DFT results

| formula | space group | system | theory | remark | result |
|---|---|---|---|---|---|
| Ga3NP2 | Imm2, #44 | neutral missing gallium atom (next to 1 N), calculated in a cell of 30 atoms | DD-r2SCANH | - | net spin moment of the cell 1 μB; largest spin moment on one atom 0.276 μB |
| La4YAu5 | P4/mmm, #123 | - | PET-OMAD-S (machine-learned potential) | - | volume 25.1 Å³ per atom |
| TiNi4Al5 | P4/mmm | Ag substituting for Ni (site 2 of 2), 1 in 16 | r2SCAN meta-GGA | - | lattice constant a 2.865 Å; lattice constant c 15.59 Å; mean distance from the doped site to its 8 nearest neighbours 2.599 Å; change in volume per atom 1.667 % |
| Pt2Zn3Sn2 | P63/mmc, #194 | neutral missing platinum atom (11-fold site), 42-atom supercell, elemental reference states | r2SCAN+SOC | doubtful: it includes the strain energy of another functional's geometry | formation energy 2.23 eV |
| Au4Ga3Sb3 | P3m1, #156 | indium dopant on a gold site (site 3 of 4), 1-in-12 replacement | r2SCAN+SOC | - | density of states within about 0.4 eV of the Fermi level 0.358 states/eV per atom |
| (001)-oriented Ca3Au4Ge2 surface | C2/m, #12 | d_slab = 15.9 Å | optB88-vdW | doubtful: it includes the strain energy of another functional's geometry | surface energy 0.84 J/m² |
| ordered Mg0.4Zn0.6S | Imm2, #44 | - | HSE06 hybrid DFT | - | calculated smallest direct gap 3.636 eV |
| (010)-oriented WMoGe2Si2 surface | Amm2, #38 | d_slab = 4.6 Å | PET-MAD-S 1.6 (machine-learned potential) | - | surface energy 1.89 J/m² |
| (001)-oriented Pd6Au3In2Sb surface | Immm, #71 | d_slab = 19.3 Å | DFT-LDA | - | work function 4.94 eV |
| (110)-oriented Ti8Ta surface | I4/mmm, #139 | d_slab = 12.2 Å | HSE06 hybrid DFT | - | density of states within about 0.2 eV of the Fermi level 1.475 states/eV per atom |
| Yb3Pt4 | R-3, #148 | - | TPSS | - | density of states within about 0.4 eV of the Fermi level 0.447 states/eV per atom |
| Hf2Nb3C5 | C2/m | Zr substituting for Nb (site 2 of 2), 1 in 9 | MACE-MPA-0 (machine-learned potential) | - | substitution energy -0.68 eV |
| Pd5SnTe2 | I4/mmm | - | r2SCAN+D3(BJ)-ATM+SOC | - | formation energy -0.45 eV per atom |
| LaCoN3 | C2/m | (010) surface, 4.0 Å film | r2SCAN meta-GGA | - | electron affinity 2.45 eV |
| (11-20)-oriented TiTa2Ru4Al surface | R-3m, #166 | d_slab = 10.9 Å | WC | - | work function 4.39 eV |
| CaMg8Rh4 | C2/m, #12 | neutral missing rhodium atom, calculated in a cell of 26 atoms | MGGAC | - | density of states within about 0.4 eV of the Fermi level 0.447 states/eV per atom |
| DyAsO4 | I41/amd | - | DFT (PBEsol) | - | density of states within about 0.4 eV of the Fermi level 0.942 states/eV per atom; spin polarisation near the Fermi level -100 %; largest spin moment on one atom 4.864 μB |
| Sr2PdAg | Fm-3m, #225 | - | PET-MAD-S 1.6 (machine-learned potential) | without LO-TO splitting | highest zone-center phonon frequency 132 cm⁻¹ |
| (110)-oriented LaScPd2 surface | P4/mmm, #123 | d_slab = 9.5 Å | DFT-LDA | - | density of states within about 0.2 eV of the Fermi level 0.810 states/eV per atom |
| Hf2NiSi2 | C2/m, #12 | - | SevenNet-0 (machine-learned potential) | - | formation energy -0.90 eV per atom |
| Y3Sc2GaN6 | Cm | C substituting for N (next to 2 Ga, 3 Sc and 1 Y), 1 in 18 | DFT (PBEsol) | - | substitution energy 3.20 eV |
| Cd4Hg4Se2TeS5 | Cm, #8 | - | r2SCAN meta-GGA | - | density 6.349 g/cm³; mean distance to the nearest neighbour 2.592 Å; lattice constant a 28.93 Å; lattice constant b 4.289 Å; lattice constant c 7.400 Å; β of the conventional cell 104.8 ° |
| wurtzite-stannite copper zinc silicon selenide | - | bismuth dopant on a silicon site, 1-in-4 replacement | DFT (PBEsol) | doubtful | net spin moment of the cell 0.445 μB; largest spin moment on one atom 0.046 μB |
| La2Pd2Ge | P4/mbm | (100) surface, 11.3 Å film | DFT (PBEsol) | - | surface energy 1.14 J/m² |